Calculated properties

According to r2SCAN meta-GGA, interstitial O at the coincidence interface of Si-terminated CoSi2(111) with bcc Ta(110) (one solute per 1.22 nm² of interface, lattice-matched at 5:8 surface cells with a 24.7° twist, mismatch strain of 0.5% and -1.5% taken up by Ta) (remark: not checked against measurements; an idealized interface, with no sites tried inside the Ta; the conductor would break within itself first) has an interstitial-solute segregation energy to the CoSi2 fracture surface from bulk CoSi2 (negative for favorable segregation) of -1.57 eV.
According to scalar-relativistic CCSD(T), an isolated pair of neutral B and Y atoms (lowest electronic state found, relative to the separate atoms) (remark: not checked against measurements) has an interatomic potential at 0.4 Å of 839.4 eV, an interatomic potential at 0.45 Å of 608.8 eV, an interatomic potential at 0.5 Å of 452.2 eV, an interatomic potential at 0.6 Å of 265.6 eV, an interatomic potential at 0.7 Å of 164.0 eV and an interatomic potential at 0.8 Å of 102.0 eV.
At the transition-state theory on r²SCAN+rVV10 level, the reaction Ru(tmm)(CO)3 → Ru(tmm)(CO)2* + CO (Ru(tmm)(CO)3 = tricarbonyl(trimethylenemethane)ruthenium) at a full inhibitor layer of bis(dimethylamino)dimethylsilane (bound by SiMe2(NMe2)2 + H* → SiC4H12N* + C2H7N; 3.1 per nm²), less one molecule per cell, on amorphous Ta2O5 with 4.7 OH/nm² (10 Pa gas pressure, 1.27 nm² cell) (remark: not checked against measurements; one patch of a glass that a learned potential made; other bonds change too; the slab has a lower form; with estimated vibrations) shows a lg(r_net / s⁻¹) per site, competing pathways excluded, T = 150 °C of -17.2, a lg(r_net / s⁻¹) per site, competing pathways excluded, T = 250 °C of -14.1 and a lg(r_net / s⁻¹) per site, competing pathways excluded, T = 350 °C of -11.9.
According to ωB97M-V//ωB97X-D3(BJ), removal of one neutral chlorine atom from gaseous WO2Cl2⁻ to leave WO2Cl⁻ (remark: not checked against measurements) has a dissociation energy at 0 K of 4.23 eV.
According to transition-state theory on ωB97M-V//r²SCAN+rVV10, the reaction [C5H7O2]* + Hf(NEtMe)4 → NEtMe* + [C5H7O2]Hf(NEtMe)3* (Hf(NEtMe)4 = tetrakis(ethylmethylamido)hafnium) at a full inhibitor layer of acetylacetone (enol) (bound by Hacac + OH* → C5H7O2* + H2O; 3.3 per nm²) on amorphous HfO2 with 6.7 OH per nm² (1.19 nm² cell, gas at 10 Pa) (remark: not checked against measurements; a higher saddle may lie on the way; an unconfirmed saddle; crowded by its periodic images; one patch of a glass that a learned potential made; with estimated vibrations) has a common logarithm of the forward reaction rate coefficient (per second, from the adsorbed state) at 250 °C of -12.4.
At the rev-vdW-DF2 level, SiH3SiH2 adsorbed on Mo(111) (remark: some starts fell apart, so it may be short-lived) shows a net Bader charge of the adsorbate of -0.68 e, a ΔΦ upon adsorption (1 adsorbate per 1.2 nm²) of 0.00 eV and a top harmonic vibrational frequency of the adsorbed species of 2144 cm^-1.
According to HSE06 hybrid DFT, a Ca_C center in 3C-SiC (space group F-43m, #216) has a r_min(Ca–Si), charge state q = +1 of 2.44 angstrom, a displacement of Ca from the lattice site in charge state +1 of 0.95 angstrom, a r_min(Ca–Si), charge state q = 0 of 2.45 angstrom and a displacement of Ca from the lattice site in charge state 0 of 0.93 angstrom.
At the r²SCAN ΔSCF on HSE06+D3(BJ) geometries level, the mean line of the regular O atoms inside the amorphous Al2O3 in a stack of amorphous Al2O3 film on a monolayer of MoS2 (remark: one small model of the interface) shows a core-level O 1s binding energy (from the valence band maximum of monolayer MoS2, calibrated to one measured line) of 529.65 eV.
At the DFT (PBEsol) level, a Hf_Ge center in zinc-blende GeSi (ordered configuration, neutral defect, Hf displaced from the lattice site on relaxation) (remark: from a small supercell, whose images affect the defect strongly) shows an interatomic distance from Hf to each of its 3 nearest Si among the neighbours of Hf and of its original site of 2.52 angstrom, a spring constant for stretching between hafnium and each of the 3 closest silicon atoms adjacent to it or to its initial position of 9.8 eV/Å², a Hf–Si distance (4th nearest Si among the neighbors of Hf and of its original site) of 2.81 angstrom, a stretching constant k(Hf–Si) for the 4th nearest Si among atoms neighboring Hf or its starting site of 3.2 eV/Å², an interatomic distance from Hf to each of its 3 nearest Ge among the neighbours of Hf and of its original site of 3.16 angstrom and a spring constant for stretching between hafnium and each of the 3 closest germanium atoms adjacent to it or to its initial position of 0.9 eV/Å².
According to r²SCAN+rVV10 on rescaled r²SCAN geometries, a Cl_i center in TaN (tantalum nitride) (space group P-62m, #189) (preferred site, Cl chemical potential from Cl2(g)) (remark: not checked against measurements; the small cell strains the interstitial, raising its energy) has a solution energy without ZPE correction of 6.48 eV and a solution energy with zero-point vibrational energy (ZPVE) evaluated at the r2SCAN level of 6.54 eV.
According to optB88-vdW//rev-vdW-DF2, the H-transfer step from adsorbed BH3 to the Rh(211) surface, BH3* → BH2* + H* (remark: the same calculation in rev-vdW-DF2 missed its lab check) has a transition-state energy relative to the adsorbed reactant of 0.18 eV and a transition-state energy referenced to the vapor-phase reactant of -2.33 eV.
According to scalar-relativistic Hartree-Fock, an isolated pair of neutral V and Lu atoms (lowest electronic state found, spin-unrestricted) (remark: unlike r2SCAN's) has a net number of unpaired electrons at 2 Å of 6.
At the B2GP-PLYP-D3(BJ)//ωB97X-D3(BJ) level, the gas-phase dissociation BMe2F → BMe2 + F (remark: not checked against measurements) shows a D_0 of 7.25 eV.
At the r²SCAN+rVV10 level, polar orthorhombic (Pca21) ZrO2 with Sr on 3.12% of the cation sites and compensating vacancies on 1.56% of the O sites (ε_xx = ε_yy = -3% referred to the polar phase's (111) plane, this phase's own lowest-energy orientation, one SQS realization, Zr31SrO63) shows a Bader charge of Sr (average) of 1.58 e, a Bader charge of Zr (average) of 2.68 e and a Bader charge of O (average) of -1.34 e.
At the r²SCAN+rVV10 level, CF3 adsorbed on bare α-Al2O3(0001) (coverage 0.73 per nm², intact) shows an adsorption-induced deformation energy of the surface of 0.07 eV, an adsorbate strain energy (distortion/interaction analysis) of 0.08 eV, an adsorbate-surface interaction energy E_int at the adsorbed geometry of -0.60 eV, an E_ads,nl (nonlocal dispersion part of the adsorption energy) of -0.18 eV, a change in zero-point energy upon adsorption of 0.02 eV and a top harmonic vibrational wavenumber of the adsorbate of 1315 cm^-1.
At the HSE06 on r²SCAN geometries level, a Ga atom (bonded to 4 O; 3.62 Å from the defect) at interstitial H (charge -1; as H on metal; nearest metals Zn at 1.7 Å, Zn at 1.8 Å, Zn at 1.9 Å, In at 3.3 Å and In at 3.3 Å) in non-crystalline In–Ga–Zn oxide with [In]:[Ga]:[Zn] = 5:1:3 (remark: such values missed their lab check; a learned potential made the glass; usually not the lowest form at this charge) shows a NQCC C_Q for Ga-71 of -10.2 MHz.
According to optB88-vdW//rev-vdW-DF2, the bond scission of adsorbed Al(C2H5)Br2 that gives AlBr2* and C2H5* on the Al-terminated (110) surface of Al3Ti (remark: the same calculation in rev-vdW-DF2 missed its lab check) has a transition-state energy relative to the adsorbed reactant of 0.39 eV and a transition-state energy referenced to the vapor-phase reactant of -1.54 eV.
At the LC-ωPBE-D3(BJ)/SMD//B3LYP-D4 with no outer waters level, the aqueous conversion of [Zn(S2O3)(H2O)5] (octahedral, singlet, ligand bound by 1 S) to [Zn(S2O3)(H2O)4] (trigonal bipyramidal, singlet, ligand bound by 1 S) (balanced by liquid water; ligand, in any protonation state: thiosulfate) (remark: not checked against measurements) shows a standard Gibbs energy difference (products − reactants) at 25 °C of -4.8 kJ mol⁻¹.
According to optB88-vdW//r²SCAN+rVV10, the reaction N-H* + Ru(EtCp)(NC4H4) → N-Ru(EtCp)* + pyrrole (Ru(EtCp)(NC4H4) = (ethylcyclopentadienyl)(pyrrolyl)ruthenium) at a full inhibitor layer of acetylacetone (enol) (bound by Hacac + NH2* → C5H7O2* + NH3; 3.4 per nm²) on amorphous Si3N4 with 4.3 NH2 and 4.3 NH per nm² (1.16 nm² cell) (remark: not checked against measurements; from a constrained structure, not a true saddle; its edge-sharing tetrahedra may be unusually reactive; one patch of a glass that a learned potential made; the slab has a lower form) has an apparent activation energy relative to the separated reactants of 4.94 eV, an activation barrier relative to the adsorbed state of 5.83 eV and a ΔE_TS = E_TS(with inhibitor) − E_TS(without inhibitor), best site on each surface of 4.89 eV.
At the transition-state theory on rev-vdW-DF2//r²SCAN+rVV10 level, the reaction O-SiH3* + NH2 → O-SiH2* + NH3 (hydrogen abstraction by a radical; following O-H* + SiH3(NiPr2) → O-SiH3* + HNiPr2; the grafted Si is bonded to one O of the surface) on (101) surface of α-cristobalite SiO2 with 4.9 Q³ silanols per nm² (simulation box cross-sectional area: 1.63 nm2) (remark: not checked against measurements; depends by tenths of an eV on whether the radical is hydrogen-bonded; depends on whether the radical takes a hydrogen bond) shows a log10 of the gas-surface reaction rate per available site (s⁻¹) at a reactant partial pressure of 1 Torr and 300 °C of 4.9, a log10 of the gas-surface reaction rate per available site (s⁻¹) at a reactant partial pressure of 1 Torr and 400 °C of 4.5, a log10 of the first-order rate constant in s⁻¹ for barrier crossing from the adsorbed state at 100 °C of 10.7, a log10 of the first-order rate constant in s⁻¹ for barrier crossing from the adsorbed state at 200 °C of 10.8, a log10 of the first-order rate constant in s⁻¹ for barrier crossing from the adsorbed state at 300 °C of 10.8 and a log10 of the first-order rate constant in s⁻¹ for barrier crossing from the adsorbed state at 400 °C of 10.9.
At the r²SCAN+rVV10 level, isolated C adatom on an unsupported hBN monolayer (remark: such values missed their lab check) shows a transition level ε(+/0) measured from the VBM of 0.22 eV, a (+1/0) transition level referenced to vacuum of -5.82 eV, a transition level ε(0/-) measured from the VBM of 2.89 eV, a (0/-1) transition level referenced to vacuum of -3.15 eV, a transition level ε(-/2-) measured from the VBM of 5.15 eV and a (-1/-2) transition level referenced to vacuum of -0.89 eV.
According to r²SCAN ΔSCF on r²SCAN+rVV10 geometries, an Al atom (bonded to 3 C, and to O of the surface) of intact adsorbed AlMe3 on (111) face of TiN with a full O adlayer, one-third H-capped, occupying the positions of the missing next N layer (surface coverage 1.08 nm⁻²) (remark: not checked against measurements; an idealized termination) has a core-level Al 2p3/2 binding-energy shift (relative to Al bonded to 3 C in gaseous AlMe3, after adding the adsorbate-free surface's work function) of -3.16 eV, an initial-state part of the Al 2p3/2 shift (relative to Al bonded to 3 C in gaseous AlMe3, after adding the adsorbate-free surface's work function) of -1.36 eV and a final-state (screening) part of the Al 2p3/2 shift (relative to Al bonded to 3 C in gaseous AlMe3, after adding the adsorbate-free surface's work function) of -1.80 eV.
According to B2GP-PLYP-D3(BJ)//ωB97X-D3(BJ), the gas-phase dissociative ionization e⁻ + Zr(OMe)4(NH3) → Zr(OMe)4 + NH3⁺ + 2 e⁻ (remark: not checked against measurements) has an E_th (thermochemical, 0 K) of 10.59 eV.
At the r²SCAN+rVV10 level, an inhibitor layer of butylphosphonic acid (bound by BuPO3H2 + OH* → PC4H10O3* + H2O) on OH-covered Cu2O(100) (5.6 bridging OH per nm²), a model for native Cu oxide (in-plane cell area 1.43 nm², areal density of 0.7 molecules/nm²) shows an energy of the highest occupied electronic state of the slab with respect to the vacuum level of -3.94 eV and a slab CBM vs. vacuum of -2.81 eV.